With ωB97M-V/SMD//B3LYP-D4 with 12 explicit outer waters, we obtain for the [Cu(CH2N5)(H2O)] species in an aqueous medium (linear, singlet, ligand bound by 1 ring N; ligand, in any protonation state: 5-aminotetrazolate) a Σq_IAO(outer H2O) of -0.08 e.
Calculations on the aqueous species TiOCl2(OH)(H2O)2⁻ (octahedral structure, 2S + 1 = 1) with ωB97M-V/SMD//B3LYP-D4 with 12 explicit outer waters yield a Σq_IAO(outer H2O) of -0.07 e.
With ωB97M-V/SMD//B3LYP-D4 with 12 explicit outer waters, we obtain for the [Ru(NH3)(OH)4(H2O)] species in an aqueous medium (triplet state, octahedral geometry) a Σq_IAO(outer H2O) of -0.13 e.
Calculations on aqueous [MnCl(H2O)5]⁺ (octahedral, sextet) with ωB97M-V/SMD//B3LYP-D4 with 12 explicit outer waters yield a Σq_IAO(outer H2O) of 0.40 e.
Calculations on aqueous [MoO2F4]²⁻ (octahedral, singlet) with ωB97M-V/SMD//B3LYP-D4 with 12 explicit outer waters yield a Σq_IAO(outer H2O) of -0.37 e.
Calculations on the [ZrF4(H2O)4] species in an aqueous medium (dodecahedral geometry, singlet state) with ωB97M-V/SMD//B3LYP-D4 with 12 explicit outer waters yield a Σq_IAO(outer H2O) of 0.21 e.
With ωB97M-V/SMD//B3LYP-D4 with 12 explicit outer waters, we obtain for the [SiF6]²⁻ dianion in the aqueous phase (octahedral structure, 2S + 1 = 1) a Σq_IAO(outer H2O) of -0.31 e.
With ωB97M-V/SMD//B3LYP-D4 with 12 explicit outer waters, we obtain for [Ru(NH3)5(OH)]2+ in water (spin-1/2 octahedral complex) a Σq_IAO(outer H2O) of 0.12 e.
Calculations on [Zr(C2O4)(H2O)6]2+ in water (dodecahedral, singlet, ligand bound by 2 carboxyl O; ligand, in any protonation state: oxalate) with ωB97M-V/SMD//B3LYP-D4 with 12 explicit outer waters yield a Σq_IAO(outer H2O) of 0.71 e.
Calculations on aqueous [Ni(C2H2N3)(H2O)5]⁺ (octahedral, triplet, ligand bound by 1 ring N; ligand, in any protonation state: 1,2,4-triazole) with ωB97M-V/SMD//B3LYP-D4 with 12 explicit outer waters yield a Σq_IAO(outer H2O) of 0.26 e.
Calculations on the [Ca(C4H4O6)(H2O)5] species in an aqueous medium (dodecahedral, singlet, ligand bound by 2 alcohol OH and 1 carboxyl O, protonated at coordinated alcohol O ×2; ligand, in any protonation state: L-tartrate) with ωB97M-V/SMD//B3LYP-D4 with 12 explicit outer waters yield a Σq_IAO(outer H2O) of 0.07 e.
Calculations on [Zn(C2H4NO2)(H2O)4]⁺(aq) (octahedral, singlet, ligand bound by 1 O on N and 1 carbonyl O, protonated at amide N; ligand, in any protonation state: acetohydroxamate) with ωB97M-V/SMD//B3LYP-D4 with 12 explicit outer waters yield a Σq_IAO(outer H2O) of 0.17 e.